Calculated properties

rev-vdW-DF2 gives the band of the rock of CH3 bonded to Si (18 modes per cell) on Si(111), with one CH3 on each top Si atom (1.2 nm² cell) (remark: not checked against measurements) an infrared intensity I⊥ (per cell, field perpendicular to the surface plane) of 0.0 km/mol.
r2SCAN+rVV10 gives β-Si3N4(10-10) with 4.5 NH2 and 4.5 NH per nm², after adsorbing 3.0 HCl per nm² (1.32 nm² cell) a mean net atomic charge (Bader) before modification, surface Si that gains 1 added Cl neighbors of 3.21 e, a mean atoms-in-molecules (AIM) Bader charge after the modification for surface Si having 1 added Cl in its coordination shell of 3.17 e, a mean interatomic distance, prior to modification, along the Si–N back bonds that stay intact, for surface Si binding 1 added Cl of 1.733 Å and a mean bond distance from surface Si carrying 1 added Cl to its back-bonded N neighbors, intact bonds, after modification of 1.719 Å.
binary-encounter-Bethe (BEB) theory on G0W0 levels//ωB97X-D3(BJ) predicts that gaseous Sn(OH)(dmamp) (name: (1-dimethylamino-2-methyl-2-propoxo)(hydroxo)tin) (remark: this method missed its lab check) has a total electron-impact ionization cross section at the peak of 27.9 Å².
DFT-r2SCAN gives an O atom (bonded to 1 In and 3 Zn; 3.40 Å from the defect) at interstitial H (charge -1; as H on metal; nearest metals In at 1.8 Å, Zn at 2.5 Å, Zn at 2.6 Å, Zn at 2.7 Å and Zn at 3.2 Å) in a-InZnO (In:Zn = 1:3) (remark: such values missed their lab check; a learned potential made the glass; usually not the lowest form at this charge) an oxygen-17 quadrupolar coupling C_Q of 2.50 MHz and an EFG asymmetry parameter η of 0.86.
r2SCAN+rVV10 predicts that an F atom (bonded to Si) of intact adsorbed SiF2 on hydroxylated m-HfO₂(1̄11) slab with 2.3 singly coordinated and 2.3 bridge-bonded OH groups per nm² of surface (surface coverage 0.76 nm⁻²) has a bonded F–Si distance of 1.61 Å and a height along the surface normal, measured from the adsorbate-free slab's topmost heavy atom of 2.2 Å.
DD-RSH-CAM gives Ce on Si's site in ZrSiO4 (space group I41/amd) (remark: a charge may not be stable; a further charge may be stable; not checked against measurements) a lowest thermodynamically stable charge state of -3 e.
rev-vdW-DF2 gives the reaction SiCH3* → CH3* + Si* on Co/Si-terminated CoSi(100) precovered with 6.8 N per nm² (in-plane cell area 1.17 nm²) (remark: the layer has a lower arrangement that the search missed; the surface itself rearranges; counts from the reactant's rearranged layer; may include a further rebuilding of the surface) a C-Si bond length in the transition state (breaking bond) of 2.23 Å, an imaginary frequency of the transition state (magnitude, rigid slab) of 279 cm⁻¹, a net QTAIM charge on the adsorbate in the transition state of 0.07 e and an E_ZPE(TS) − E_ZPE(IS) of -0.05 eV.
r2SCAN+rVV10 predicts that a 3-atom Au cluster on bare InP(110) (remark: this method missed its lab check; reactions weren't searched for, so a lower one may exist) has an energy of the configuration with broken surface bonds relative to the lowest-energy intact one of 0.08 eV.
DD-PBE0 predicts that F on O's site in amorphous InGaZnO4 (cooled at 270 K/ps) (remark: a learned potential made the glass; not checked against measurements; some of its traps are shallow in r2SCAN, and may ionise in a larger cell) has a σ[ε(+1/-1)], site-to-site of 0.29 eV.
DD-RSH-CAM predicts that a Hf_Nb center in B-Nb₂O₅ (space group C2/c) (remark: spin-orbit coupling matters here, and is left out; less sure for a partly filled d or f shell; a charge may not be stable; this method missed its lab check) has a trap level Et − Ev (+1/0) of 1.56 eV and a trap depth Ec − Et (+1/0) of 3.26 eV.
r2SCAN+rVV10 predicts that the etch step SF6(g) → 3 F (each on 1 Ir) + SF3 (on 1 O) (SF6 breaking its S-F bond) on clean IrO₂(110) (surface area of 1.20 nm² per cell) (remark: a structure isn't fully relaxed) has a net Bader charge on the reacting S atom at the saddle point of 3.64 e and a net Bader charge on the reacting F atom at the saddle point of -0.58 e.
DFT-r2SCAN gives SiO₂ (space group P4₁2₁2) (low cristobalite, (010)[100] shear, all other stress components relaxed) (remark: this method missed its lab check; in r2SCAN an instability sets in before the peak) a normalized ideal shear strength τ_max/G of 0.610.
DFT (LDA) predicts that wurtzite-type GaN with zinc substituted on 8.33% and zirconium on 8.33% of the cation sites ((0001) layer, +2% biaxial strain, one quasi-random Ga₄₀Zn₄Zr₄N₄₈ structure, lowest polarization-inversion path found with no constraint on the path, 48 formula units) (remark: not checked against measurements) has a polarization switching barrier of 93.8 meV per formula unit.
r2SCAN with HSE06 band edges + a polaron self-interaction correction gives a Gd_B center in zincblende BN (remark: not converged with the cell's size; the host's gap may be too narrow; 4f levels left out) a trap level Et − Ev (+1/0) of 0.70 eV and a trap depth Ec − Et (+1/0) of 5.08 eV.
ωB97X-D3(BJ) gives the homogeneous gas reaction in which RuCl₄ oxidatively adds HCl to afford RuHCl₅ (remark: a ground state's spin is unsure) a Ru Hirshfeld charge (first reactant) of 0.51 e.
HSE06 + a hydrogenic model with r2SCAN's band mass gives interstitial Ag in 2H-MoS2 (space group P63/mmc) (remark: a lower state may be missing; less sure for a partly filled d or f shell; this method missed its lab check) a trap level Et − Ev (+1/0) of 1.26 eV and a trap depth Ec − Et (+1/0) of 0.09 eV.
ωB97M-V/SMD//B3LYP-D4 predicts that the attack of aqueous OH⁻, accompanied by N(CH₃)₄⁺, that breaks the Ge–Ge bond of the Ge cluster model Ge(OH)₃-GeH₃ (3 additional explicit water molecules, 1 M preassociated etchant, associative pathway) (remark: this method missed its lab check) has an electronic energy of the pre-reaction complex with respect to the separated reactants of -71.5 kJ/mol, a relative electronic energy of TS1 (Ge–O bond forming, separated reactants = 0) of -43.6 kJ/mol, an electronic energy of INT1 (adduct) relative to the isolated reactants of -70.1 kJ/mol, a ΔE‡_elec (separated reactants → TS2, Ge–Ge bond rupture) of -18.8 kJ/mol, an electronic energy of IM2 (bond cleaved, new group attached to the centre) with respect to the isolated reactants of -20.6 kJ/mol and an electronic energy of the hydrogen-transfer transition state (TS3) referenced to the infinitely separated reactants of 10.9 kJ/mol.
DFT-r2SCAN predicts that a Zn atom (bonded to 4 O; 3.54 Å from the defect) at an O vacancy (charge 0; the missing O was bonded to 1 In and 3 Zn; nearest metals Zn at 1.7 Å, Zn at 1.9 Å, Zn at 2.0 Å, In at 2.6 Å and Zn at 3.1 Å) in a-InZnO (In:Zn = 1:5) (remark: not checked against measurements; a learned potential made the glass; it may ionize in a larger cell; with the core hole its sign may differ) has a ΔEB(Zn 1s, initial state) with respect to the pristine-film Zn average of 0.16 eV and a defect-induced initial-state shift in the Zn 1s binding energy of the same atom of 0.04 eV.
B2GP-PLYP-D3(BJ)//ωB97X-D3(BJ) predicts that the gas-phase ion-pair formation e⁻ + Co(vtms)(CO)2(NO) → Co(CO)2(NO)⁻ + SiMe3(vinyl)⁺ + e⁻ (vtms: vinyltrimethylsilane) (remark: not checked against measurements) has a reaction threshold energy from thermochemistry at 0 K of 8.85 eV.
DFT-r2SCAN predicts that an O atom (bonded to 2 In and 1 Ga; 3.40 Å from the defect) at interstitial H (charge +1; as a hydroxyl; nearest metals In at 2.4 Å, In at 2.4 Å, In at 2.7 Å, Ga at 2.7 Å and Ga at 2.9 Å) in a-InGaO (In:Ga = 2:1) (remark: such values missed their lab check; a learned potential made the glass) has an oxygen-17 quadrupolar coupling C_Q of 5.11 MHz and an EFG asymmetry parameter η of 0.59.
PBEsol on rescaled r2SCAN geometries gives an isolated 1.89 nm thick (110) slab of HfSi₂ (space group Cmcm) (32 atomic planes, both surfaces truncated at the Si plane 0.38 Å above the next Si plane) a N(EF) of 0.273 states/(eV atom).
DFT-HSE06 gives a regular Si-O bond near the interface of nitrided SiO2 on Si0.75Ge0.25(110) strained to Si (0.0 Å into the amorphous SiO2 from interface 1, total charge 0, reaction: among the atoms of Si-O + H2, a step that breaks H-H and forms Si-H and O-H) (remark: one path at one site in one model; a more direct path may be much lower; not checked against measurements) an activation energy of the forward reaction of 1.75 eV and a barrier height for the reverse reaction of 0.60 eV.
harmonic transition-state theory on r2SCAN+rVV10//rev-vdW-DF2 gives the reaction HI* → H* + I* on Rh(111) precovered with 1.9 (MeCp) per nm² (in-plane cell area 1.57 nm²) (remark: the same calculation in rev-vdW-DF2 missed its lab check on clean surfaces' barriers; the saddle is mainly another motion than the bond's breaking; the slab's lower magnetic state isn't used) a log10 of the site-normalized backward rate constant in s⁻¹ at unit coverages, 300 °C of -6.4.
RPBE//rev-vdW-DF2 predicts that CH₃CH₂I on Cp-precovered Ir(111) (1.9 Cp/nm²) (in-plane cell area 1.61 nm²) (remark: the same calculation in rev-vdW-DF2 missed its lab check on clean surfaces; the layer has a lower arrangement that the search missed) has an E_ads (negative if bound) of 0.17 eV.